Simulation summary

Crystal  Theory  Remark  Reaction energy with each species adsorbed separately [eV]
elementary step CHCCHC* → 2CHC* on the Ru(0001) surface  rev-vdW-DF2  not checked against measurements  -0.01